gaseous Zr(SiH3)4 (name: tetrakis(silyl)zirconium) was studied in r²SCAN-D4//ωB97X-D3(BJ) (remark: not checked against measurements), where its VIE equals 8.48 eV, its adiabatic ionisation energy to the rearranged cation equals 6.14 eV, its vertical first electron affinity equals 2.09 eV, its adiabatic electron affinity equals 2.47 eV and its vertical electron detachment energy of the anion equals 2.60 eV.
Within r²SCAN-D4//ωB97X-D3(BJ), gaseous TaO(NH2)3 (name: triamidooxotantalum) (remark: not checked against measurements) is found to have a VIE of 8.52 eV and an adiabatic ionization potential of 8.62 eV.
gaseous Rh(hfac) (name: (hexafluoroacetylacetonato)rhodium) was studied in ωB97M-V//ωB97X-D3(BJ) (remark: not checked against measurements; a ground state's spin is unsure), where its VIE equals 8.71 eV, its adiabatic ionization potential equals 8.15 eV and its vertical first electron affinity equals 1.37 eV.
Within r²SCAN-D4//ωB97X-D3(BJ), gaseous ZnI2 (name: zinc diiodide) (remark: this method's mean absolute error is over its lab check's limit) is found to have a VIE of 9.22 eV.
Within r²SCAN-D4//ωB97X-D3(BJ), gaseous Sb(OEt) (name: ethoxoantimony) (remark: not checked against measurements) is found to have a VIE of 7.77 eV, an adiabatic ionization potential of 7.59 eV, a vertical first electron affinity of 0.98 eV, an adiabatic electron affinity of 1.11 eV and a vertical electron detachment energy of the anion of 1.16 eV.
Within PBE0-D3(BJ)//ωB97X-D3(BJ), gaseous InMe2(OPh) (name: dimethyl(phenoxo)indium) (remark: not checked against measurements) is found to have a VIE of 7.56 eV, an adiabatic ionization potential of 7.04 eV, an adiabatic electron affinity of 0.94 eV and a vertical electron detachment energy of the anion of 1.86 eV.
gaseous ZnMe(CH2Ph) (name: (benzyl)(methyl)zinc) was studied in ωB97M-V//ωB97X-D3(BJ), where its VIE equals 7.95 eV.
Within r²SCAN-D4//ωB97X-D3(BJ), gaseous BH(OH2) (name: aquahydridoboron) (remark: not checked against measurements; a structure keeps a stray imaginary mode; the neutral has a lower form) is found to have a VIE of 6.85 eV and an adiabatic ionization potential of 6.34 eV.
Within B2GP-PLYP-D3(BJ)//ωB97X-D3(BJ), gaseous PdCp(allyl) (name: (allyl)(cyclopentadienyl)palladium) (remark: not checked against measurements) is found to have a VIE of 7.11 eV, an adiabatic ionization potential of 6.86 eV, an EA_ad (rearranged anion structure) of 0.24 eV and an E(neutral) − E(anion) at the rearranged anion geometry of 1.03 eV.
gaseous InMe3(NCMe) (name: (acetonitrile)trimethylindium) was studied in PBE0-D3(BJ)//ωB97X-D3(BJ) (remark: not checked against measurements), where its VIE equals 7.97 eV, its adiabatic ionization potential equals 7.04 eV, its adiabatic electron affinity equals 0.22 eV and its vertical electron detachment energy of the anion equals 1.78 eV.
Within PBE0-D3(BJ)//ωB97X-D3(BJ), gaseous TeBr(NH2) (name: amidobromotellurium) (remark: not checked against measurements) is found to have a VIE of 8.37 eV, an adiabatic ionization potential of 8.17 eV, a vertical first electron affinity of 0.41 eV, an adiabatic electron affinity of 1.56 eV and a vertical electron detachment energy of the anion of 2.62 eV.
Within ωB97M-V//ωB97X-D3(BJ), gaseous InEtCl (name: chloro(ethyl)indium) (remark: not checked against measurements) is found to have a VIE of 7.75 eV, an adiabatic ionization potential of 6.82 eV, a vertical first electron affinity of 1.63 eV, an adiabatic electron affinity of 2.05 eV and a vertical electron detachment energy of the anion of 2.28 eV.
Within PBE0-D3(BJ)//ωB97X-D3(BJ), gaseous OsH4 (name: osmium tetrahydride) (remark: not checked against measurements) is found to have a VIE of 9.12 eV, an adiabatic ionization potential of 8.45 eV, a vertical first electron affinity of 0.59 eV, an adiabatic electron affinity of 1.09 eV and a vertical electron detachment energy of the anion of 1.62 eV.
gaseous NiCpH (name: (cyclopentadienyl)hydridonickel) was studied in CCSD(T)//ωB97X-D3(BJ) (remark: not checked against measurements), where its VIE equals 8.47 eV, its adiabatic ionisation energy to the rearranged cation equals 7.03 eV, its vertical first electron affinity equals 1.22 eV, its adiabatic electron affinity equals 1.32 eV and its vertical electron detachment energy of the anion equals 1.71 eV.
gaseous TaF5(thf) (name: pentafluoro(tetrahydrofuran)tantalum) was studied in r²SCAN-D4//ωB97X-D3(BJ) (remark: not checked against measurements), where its VIE equals 10.86 eV, its ionization energy (adiabatic, cation in loosely held pieces) equals 9.86 eV, its adiabatic electron affinity equals 0.10 eV and its vertical electron detachment energy of the anion equals 1.01 eV.
gaseous Mo(C6H6)(CO)3 (name: (benzene)tricarbonylmolybdenum) was studied in B2GP-PLYP-D3(BJ)//ωB97X-D3(BJ) (remark: not checked against measurements), where its VIE equals 7.74 eV, its adiabatic ionization potential equals 7.43 eV, its adiabatic electron affinity equals 0.34 eV and its vertical electron detachment energy of the anion equals 0.97 eV.